First-principles data

ZrCoZnIn (space group F-43m, #216) by r²SCAN -> mean atomic volume 16 A^3/atom